{"compound": "PdCuCo10", "space_group": "Cm", "method": "PET-OMat-S (machine-learned potential)", "formation energy [eV/atom]": 0.05}
{"compound": "GaMn3", "space_group": "Pm-3m", "method": "SevenNet-0 (machine-learned potential)", "formation energy [eV/atom]": 0.03}
{"compound": "Pd3Si4", "space_group": "R-3m", "method": "optB88-vdW", "remark": "doubtful: it includes the strain energy of another functional's geometry", "formation energy [eV/atom]": -0.21}
{"compound": "MoCoY2O6", "space_group": "R-3", "method": "vdW-DF-cx", "remark": "not the ground state; doubtful: it includes the strain energy of another functional's geometry", "formation energy [eV/atom]": -2.56}